α-AlF₃, interstitial Ti by DFT-HSE06 (remark: a lower state may be missing; this method missed its lab check on levels) → free-to-bound emission linewidth at 300 K (electron capture in charge state +3) 0.85 eV
CuAu-I Ga₀.₅Al₀.₅As, Ru at the Al position, ordered alloy by DFT-HSE06 → free-to-bound emission linewidth at 300 K (electron capture in charge state +1) 0.25 eV
ZrO₂ [Pca2₁], interstitial N by DD-RSH-CAM (remark: a lower state may be missing; this method missed its lab check on levels) → emission FWHM at 300 K for hole capture in charge state -1 0.81 eV
rutile (TiO₂), Ir at the Ti position by DFT-HSE06 → free-to-bound emission linewidth at 300 K (electron capture in charge state +1) 0.59 eV